DFT results

Calculations on As<sub>Se</sub> (site 3 of 5) in Mo<sub>3</sub>VSe<sub>7</sub>Te [Cm] (1/28 substitution) with HSE06+D3(BJ) yield an electronic density of states near the Fermi level (within about 0.4 eV) of 0.269 states/eV per atom.
Calculations on Bi<sub>2</sub>Sn<sub>3</sub>As<sub>6</sub> [Cm] with r²SCAN yield an electronic density of states near the Fermi level (within about 0.4 eV) of 0.258 states/eV per atom.
Calculations on a two-dimensional crystal of BiTe<sub>2</sub> [C2/m] (1L) with PBEsol+D3(BJ) yield a hole effective mass m<sub>h</sub>* harmonically averaged over directions of 0.172 m₀.
Calculations on TiCo<sub>2</sub>Al<sub>2</sub> [R3m] with PBEsol yield an average volume per atom of 13 Å3/atom.